La3CoPd [P21/c]
functional: r²SCAN
formation energy: -0.30 eV/atom

C1 Cl2 Co2 O3 [P21/m]
functional: r2SCAN+U+rVV10
formation energy: -1.18 eV/atom

Nb10Si7 [P-31m]
functional: r²SCAN
formation energy: -0.67 eV/atom

Ni1 Pt2 Sc3 Sn3 [P-62m]
functional: r²SCAN
formation energy: -0.97 eV/atom